Computed values

| compound | symmetry | system | method | result |
|---|---|---|---|---|
| ZrGe | Cmcm, No. 63 | - | PET-OMAD-S (machine-learned potential) | cell volume per atom 18.3 Å3/atom |
| MgLuNi2P2 | P-3m1, No. 164 | lattice parameters set to MgLaNi2P2 values | r2SCAN+rVV10 | near-Fermi-level density of states (DOS, window half-width ≈ 0.2 eV) 0.586 states/eV per atom |
| Mo6PtAl | Pm-3, No. 200 | - | LDA | near-Fermi-level density of states (DOS, window half-width ≈ 0.2 eV) 0.653 states/eV per atom |
| Cu2HgSnSeS2Te | Cm, No. 8 | - | HSE06 | cell volume per atom 24.5 Å3/atom |